First-principles data

- LaSeS (P2<sub>1</sub>/c): DD-r2SCANH with spin-orbit coupling minimum direct energy gap less the fundamental gap with the dielectric-dependent hybrid DD-r²SCANH 1.25 eV
- RbBi<sub>2</sub>IF<sub>6</sub> (P-3m1): DD-r2SCANH with spin-orbit coupling minimum direct energy gap less the fundamental gap with the dielectric-dependent hybrid DD-r²SCANH 0.33 eV
- CsTaB<sub>2</sub>O<sub>6</sub> (Pmn2<sub>1</sub>): DD-r2SCANH with spin-orbit coupling minimum direct energy gap less the fundamental gap with the dielectric-dependent hybrid DD-r²SCANH 0.32 eV
- In<sub>2</sub>GaF<sub>5</sub> (indium gallium fluoride) (P4/mmm): DD-r2SCANH with spin-orbit coupling minimum direct energy gap less the fundamental gap with the dielectric-dependent hybrid DD-r²SCANH 0.35 eV